Computed values

1. gaseous CrCp, name: (cyclopentadienyl)chromium: ωB97M-V//ωB97X-D3(BJ) contribution of chromium 4s atomic orbitals to the molecular orbital holding the excess electron in the relaxed anion 77 %, contribution of chromium 3d atomic orbitals to the molecular orbital holding the excess electron in the relaxed anion 9 %, fraction of the excess-electron orbital not spanned by the occupied free-atom shells at the anion equilibrium geometry 10 %, RMS radius of the excess-electron orbital in the relaxed anion 2.4 angstrom